With PET-MAD-S 1.6 (machine-learned potential), we obtain for SrCa2Ir (Cmcm, orthorhombic) a wavenumber of the lowest-lying optical phonon at the Brillouin zone centre (negative if imaginary) of 51.93 cm⁻¹.
With MACE-MPA-0 (machine-learned potential), we obtain for Ag9Cu (P4/m, tetragonal) a wavenumber of the lowest-lying optical phonon at the Brillouin zone centre (negative if imaginary) of 70.18 cm⁻¹.
Calculations on ScAlGe (I4/mmm, tetragonal) with PET-OMat-S (machine-learned potential) yield a wavenumber of the lowest-lying optical phonon at the Brillouin zone centre (negative if imaginary) of 103.3 cm⁻¹.
Calculations on TiSn4S9Se (Cm, monoclinic) with PET-OMat-S+D3(BJ) (machine-learned potential) yield a wavenumber of the lowest-lying optical phonon at the Brillouin zone centre (negative if imaginary) of -57.94 cm⁻¹.
With MEAM (force field), we obtain for MnFeNi2 (R3m, rhombohedral) a wavenumber of the lowest-lying optical phonon at the Brillouin zone centre (negative if imaginary) of 82.91 cm⁻¹.
Calculations on Hf4InC2Sb (P-6m2, hexagonal) with PET-OMat-S (machine-learned potential) yield a wavenumber of the lowest-lying optical phonon at the Brillouin zone centre (negative if imaginary) of 46.67 cm⁻¹.
With PBEsol, we obtain for AuAgSb (F-43m, cubic) a wavenumber of the lowest-lying optical phonon at the Brillouin zone centre (negative if imaginary) of 99.43 cm⁻¹.
Calculations on TaNbGe (Pnma, orthorhombic) with SevenNet-l3i5 (machine-learned potential) yield a wavenumber of the lowest-lying optical phonon at the Brillouin zone centre (negative if imaginary) of 69.67 cm⁻¹.